* a-InGaZnO (In:Ga:Zn = 2:1:1), O atom (neighbours Zn at 1.99 Å (which has 4 O), In at 2.08 Å (5 O), In at 2.08 Å (5 O); 2.75 Å from the defect) at an O vacancy (charge 0; the missing O was bonded to 1 In and 2 Ga; nearest metals Ga at 1.6 Å, Ga at 1.6 Å, In at 2.1 Å, Zn at 3.2 Å and In at 3.2 Å): DFT-r2SCAN (remark: such values missed their lab check; a learned potential made the glass; the sign means little, as η is near 1) ¹⁷O quadrupolar coupling constant C_Q -3.55 MHz, quadrupolar asymmetry parameter η_Q 0.97
* amorphous InGaZnO4, O atom (bonded to 2 In and 2 Zn; 2.69 Å from the defect) at an O vacancy holding one H (charge -1; as H on metal; the missing O was bonded to 1 In and 2 Ga; nearest metals Ga at 1.5 Å, Zn at 1.6 Å, Zn at 2.3 Å, Ga at 2.5 Å and Ga at 3.0 Å): LAK on r2SCAN geometries (remark: such values missed their lab check; a learned potential made the glass; metals trap two of the electrons, and in HSE06 such forms are almost never as stable as charge +1) ¹⁷O quadrupolar coupling constant C_Q 2.32 MHz